Computed values

HSE06 gives Ti2Au2C [R-3m] an average DOS within approximately ±0.2 eV of the Fermi level of 0.303 states/eV per atom.
BEEF-vdW predicts that Ta4Cr3 [#191] (uniaxially strained by +1.2% along [0001]) has an average DOS within approximately ±0.2 eV of the Fermi level of 0.807 states/eV per atom, an E_strained − E_unstrained of 2.061 meV per atom and a uniaxial stress (+ tensile, − compressive) of 3.750 GPa.